Calculated properties

hexagonal La2O3 (P-3m1), Al on La's site, charge -1, spin 1/2, about Cs symmetry, nucleus: La with 7 O at 2.37 to 2.83 Å, 3.9 Å from the atom with the most spin / PBEsol on HSE06 geometries (remark: hardly checked against measurements for such a metal; the cell is far too small for this state; the orbital term is left out, and may be large; the isotropic part lacks core polarization) / isotropic hyperfine constant a_iso of ¹³⁹La: -3.53 MHz / anisotropic HF constant b of ¹³⁹La (defined by A∥ = a + 2b): 3.82 MHz